DFT results

At the r²SCAN+rVV10 level, C8H10N4NiO6S2 (P-1) shows an energy above the hull (EAH) of 128 meV/atom, a cohesive energy of 4.81 eV/atom and a theoretical density of 2.13 g/cm3.